Task: estimate the DFT (r2SCAN) result for orthorhombic SrPdCd2 (space group Cmcm).
Answer: square root of the per-axis mean-square displacement (MSD) of Sr at 298 K 0.116 Å, square root of the per-axis mean-square displacement (MSD) of Pd at 298 K 0.114 Å and square root of the per-axis mean-square displacement (MSD) of Cd at 298 K 0.118 Å